formula	symmetry	case	functional	ΔEf [eV atom⁻¹]
LiSn4Se8	#12	-	DFT-r2SCAN	-0.53
TiNi5Pt5ZnAl8	#82	-	DFT-r2SCAN	-0.80
Sr7NiSn8O24	#6	-	r2SCANh	-2.33
HfTaCo3Ga	#186	spin-paired calculation	DFT-r2SCAN	-0.24
LaPd5Hg2	#139	-	DFT-r2SCAN	-0.49
NaLi2VSi4O12	#4	-	DFT-r2SCAN	-2.80
InGaTeO6	#150	-	HSEsol	-1.55
Zr7C6	#148	-	DFT-r2SCAN	-0.99
ThSn2O4	#139	-	r2SCAN+rVV10	-2.58
BiCuO2	#11	-	DFT-r2SCAN	-0.97
ZnGeN2	#115	-	DFT-HSE06	-0.20
BeAl2SiAs4	#82	-	DFT-r2SCAN	-0.44
TiMo2In2C2	#156	-	DFT-r2SCAN	-0.23
Sc2Ti6TaN9	P-31m	-	DFT-r2SCAN	-1.91
CaY2Th2Se8	R-3m	-	r2SCAN+rVV10	-2.04
Hf2RuTe2	I4/mmm	-	r2SCAN+rVV10	-0.61
La2TiO5	#14	-	DFT-HSE06	-3.50
YSc2Ge6SbTe12	#12	-	r2SCAN+rVV10	-0.53
Mg3In4	#65	-	r2SCAN+rVV10	-0.11
ZnAl2SiN4	#31	-	DFT-HSE06	-1.20
Hg5Cd12GeSe6S12	Cm	-	r2SCAN+rVV10	-0.56
Al3SbBr6	#173	-	r2SCAN+rVV10	-0.99
AlSCl7	#7	-	r2SCAN+rVV10	-1.05
SnSi2S6	Fdd2	-	r2SCAN+rVV10	-0.64
Ag12GaIr11S24	#164	-	r2SCANh	-0.47
BeGe20Si10N40	#6	-	DFT-r2SCAN	-0.52
BaSr(O2)2	#12	-	DFT-r2SCAN	-2.06
PbGe5O12	#162	-	r2SCAN+rVV10	-1.70
B2SeS	P2/m	-	DFT-HSE06	-0.34
CsZr12Ge12Sb8Te4	#139	-	r2SCAN+rVV10	-0.78
Fe12SiO(OH)26	#8	-	r2SCAN+U+rVV10	-1.28
CoRhPt	#156	-	DFT-r2SCAN	-0.03